N-on-O substitutional defect near the amorphous Al$_2$O$_3$/amorphous InGaZn$_4$O$_7$ heterointerface, layer: amorphous Al$_2$O$_3$, distance from interface 1: 5.2 Å, bonded atoms: 3 Al by TASK (remark: one site in one model; the same calculation in HSE06 missed its lab check) → effective correlation energy U (charge 0) 0.25 eV
reaction AlH2(Cp)* → AlH2* + (Cp)* on Al-terminated NiAl(100) by r2SCAN+rVV10//rev-vdW-DF2 (remark: the same calculation in rev-vdW-DF2 missed its lab check; the barrier may be far too high, as the top wasn't joined to the reactant; no saddle, as the path falls straight to the products) → energy of the proposed path's top relative to the gas-phase reactant -3.27 eV
vacuum-separated Hf$_{0.5}$Zr$_{0.5}$O$_2$ (101) slab containing 5 cation planes and constructed from the tetragonal structure (space group P42/nmc), indexed with a = 3.6 Å, b = 3.6 Å, c = 5.2 Å, Hf and Zr on alternating planes, each surface with 4 added O in peroxide form per 45 Å² by one-shot HSE06 on r2SCAN+rVV10 orbitals and geometries (remark: not checked against measurements; it may have no barrier to the lower form; only metastable) → surface energy (mean of both faces, relative to the crystal and free O2 at 0 K) 2.13 J/m2, energy relative to the bulk monoclinic (P21/c) phase and free O2 at 0 K 725.4 meV per cation
rutile SnO$_2$, N dopant on an O site, net magnetization 1 μB (q = +4), 2 μB (q = +3), metastable geometry for q = +3 by DD-r2SCAN (remark: it has rearranged away from the named sites; the same atoms are lower as another defect; one charge is never the lowest (negative U)) → transition level above valence band (+4/+3) 2.85 eV, transition level below conduction band (+4/+3) 1.14 eV
Ru(tmm)(CO)$_3$* → Ru(CO)$_3$* + tmm* on Ru(10$\bar{1}$5) precovered with 11.8 H per nm², 1.69 nm² cell, tmm: trimethylenemethane by r2SCAN+rVV10//rev-vdW-DF2 (remark: the same calculation in rev-vdW-DF2 missed its lab check on clean surfaces' barriers) → energy of the transition state relative to the gas-phase reactant -3.27 eV
GaAs, Fe dopant on a Ga site, most stable configuration of each charge state by r2SCAN meta-GGA → isotropic principal value of the elastic dipole (positive if it expands the crystal) (charge 0) -0.4 eV
inward diffusion of O at the Si/Ti-terminated TiSi(210) surface, axes b < c < a, 1.0 O atoms/nm², from its most stable site up to 2.15 Å deep to that 2.15 to 4.3 Å deep by rev-vdW-DF2 (remark: not checked against measurements; a host atom moved far off its site) → overall barrier (without zero-point energy) 1.23 eV, zero-point correction to the barrier -0.01 eV, rate prefactor (300 °C) 5.4e+12 s⁻¹
monoclinic ZrO$_2$ (P2$_1$/c, no. 14), complex formed by a Si dopant on a Zr site and an O-site vacancy, charge -1, spin 1/2, on the O site with 3 Zr at a mean 2.09 Å, about C1 symmetry, nucleus: Zr with 7 O at 2.04 to 2.29 Å, 3.41 Å from the atom with the most spin by DD-PBE0 on HSE06 geometries (remark: the isotropic part lacks core polarization) → axial ⁹¹Zr hyperfine coupling b (A∥ = a + 2b) -1.00 MHz